Computed values

Formula, Symmetry, System, Method, Result
Al3NP2, P3m1, "+3% biaxial strain in the (0001) plane, other dimensions held", PBE, lowest ω_opt(Γ) (< 0 if imaginary) 99.57 1/cm
In2Na, "I4/mmm, no. 139", -, MACE-MPA-0 (machine-learned potential), lowest ω_opt(Γ) (< 0 if imaginary) 56.61 1/cm
MoSnTe4, -, two-dimensional (2D) nanosheet, PBE, lowest ω_opt(Γ) (< 0 if imaginary) 18.10 1/cm
NaZn4Bi2, R-3m, -, MACE-MPA-0 (machine-learned potential), lowest ω_opt(Γ) (< 0 if imaginary) 12.67 1/cm
Ti3HfO8, "P-42m, no. 111", -, PBEsol, lowest ω_opt(Γ) (< 0 if imaginary) -139.4 1/cm; average high-frequency dielectric constant 7.175; zero-frequency electronic refractive index (directional average) 2.679; double refraction (n_e − n_o) -0.316
ZrN, "P63/mmc, no. 194", -, PBE, lowest ω_opt(Γ) (< 0 if imaginary) 169.4 1/cm
delafossite CuInO2, R-3m, +2.25% biaxial strain in the (11-20) plane, PW91, lowest ω_opt(Γ) (< 0 if imaginary) 119.2 1/cm
ZrSSe, -, two-dimensional (2D) nanosheet, PBE, lowest ω_opt(Γ) (< 0 if imaginary) 104.8 1/cm